First-principles data

Compound  Symmetry  Theory  Result
CoNiPd4  Cmmm  r2SCAN  optical reflectivity R at 450 nm 64 %; optical reflectivity R at 550 nm 69 %; optical reflectivity R at 633 nm 70 %; optical reflectivity R at 650 nm 70 %
Br6HNp  #12  r2SCAN+rVV10  volume per atom 31 A^3/atom